Calculated properties

When Sn6AuAg2Ni3Pd3 in R3 (+1% biaxial strain in the (10-10) plane) is calculated with DFT-r2SCAN, the cell volume per atom is 18.3 Å^3/atom. We ran DFT (LDA) on Cu2Se in Cmcm and found that its electronic density of states near the Fermi level (within about 0.2 eV) is 0.072 states/eV per atom. We ran DFT (LDA) on Ni4PtCo2Mn in P4/mmm and found that its total magnetic moment per atom is 0.95 μB/atom. We ran RS-DDH on BaCsP in F-43m and found that its calculated minimum direct band gap is 1.780 eV and its median energy of optical excitations is 4.213 eV. When IrCo2 in Fd-3m is calculated with DFT-PBEsol, the C44 is 98.70 GPa, the largest local magnetic moment (spin contribution) is 1.810 μ_B, the Poisson's ratio ν_H in the Hill approximation is 0.344, the polycrystalline P-wave velocity is 5.228 km s⁻¹, the transverse acoustic velocity v_T in polycrystalline form is 2.548 km s⁻¹ and the Debye temperature from elastic wave velocities is 374.8 K. We ran DFT-r2SCAN on Cr4V3 in R-3 and found that its lattice parameter along the a axis is 10.79 Å, its unit cell dimension c is 4.995 Å, its D_calc is 7.144 g/cm^3, its average nearest-neighbor distance ⟨d_NN⟩ is 2.480 Å, its shortest Cr–X distance (X in the first shell) is 2.475 Å and its distance from chromium to the furthest atom in its first coordination sphere is 2.522 Å. When TlAuPd2 in P4_2/mmc (at 4 GPa) is calculated with DFT-PBEsol, the electronic density of states near the Fermi level (within about 0.4 eV) is 0.355 states/eV per atom. We ran DFT-r2SCAN on Au8In2Bi in P-1 (+1.6% biaxial strain in the (100) plane) and found that its lattice parameter along the a axis is 5.095 Å, its b-axis lattice constant is 5.812 Å, its unit cell dimension c is 8.145 Å, its D_calc is 14.93 g/cm^3, its average nearest-neighbor distance ⟨d_NN⟩ is 2.869 Å and its shortest Au–X distance (X in the first shell) is 2.780 Å. When Y2NbVO8 in I-4m2 is calculated with MACE-MPA-0 (machine-learned potential), the cell volume per atom is 14.5 Å^3/atom. We ran DFT-HSE06 on RbCrTeO6 in P312 (at 5 GPa) and found that its calculated electronic band gap is 2.51 eV. We ran DFT-HSE06 on BaKP in F-43m (+1.2% biaxial strain in the (110) plane) and found that its calculated minimum direct band gap is 1.990 eV, its energy difference ΔE with respect to the unstrained lattice is 1.369 meV per atom and its average in-plane stress (tensile positive) is 0.533 GPa. We ran DFT-PBEsol on RhMnCl6 in C2 (spins parallel) and found that its largest local magnetic moment (spin contribution) is 3.611 μ_B. When C5H5ClISb in P21/m is calculated with rVV10, the calculated electronic band gap is 1.28 eV. We ran DFT-HSE06 on AlCo2Mo2 in Immm (remark: doubtful: the reference from which the result counts may be unsound) and found that its E_form is 0.36 eV atom⁻¹. When CsCdZn3As3 in Pmm2 is calculated with DFT-PBEsol, the E_form is -0.24 eV atom⁻¹. When Be3Hg2Se3Te2 in Cm (+1% uniaxial strain along [010]) is calculated with DFT-HSE06, the cell volume per atom is 23.6 Å^3/atom. When CrMo2W2C5 in Cm is calculated with DFT-PBEsol, the cell volume per atom is 9.9 Å^3/atom. When CoPd2Ti in P4/mmm is calculated with MACE-MPA-0 (machine-learned potential), the wavenumber of the lowest-lying optical phonon at the Brillouin zone centre (negative if imaginary) is 130.0 cm⁻¹. When B4P3Bi in I-42m is calculated with DFT-PBEsol, the bulk modulus is 144 GPa. We ran DFT-r2SCAN on Al6Ga2N4Sb3As in Cm (+1.5% uniaxial strain along [010]) and found that its lattice parameter along the a axis is 12.91 Å, its b-axis lattice constant is 8.346 Å, its unit cell dimension c is 6.255 Å, its D_calc is 4.483 g/cm^3, its average nearest-neighbor distance ⟨d_NN⟩ is 2.147 Å and its shortest Sb–X distance (X in the first shell) is 2.701 Å. When Al5InN6 in P2/m is calculated with DFT-PBEsol, the cell volume per atom is 9.0 Å^3/atom. When AlGaInSe3 in Cm (on the lattice of InGaAlTe3) is calculated with r²SCAN+D3(BJ), the calculated minimum direct band gap is 1.115 eV. We ran r²SCAN+D3(BJ) on MgSn2ZnO4 in Imm2 and found that its cell volume per atom is 16.4 Å^3/atom. When IrNi5 in P-62m (+1.5% biaxial strain in the (0001) plane) is calculated with MACE-MPA-0 (machine-learned potential), the energy difference ΔE with respect to the unstrained lattice is 7.013 meV per atom and the average in-plane stress (tensile positive) is 6.219 GPa.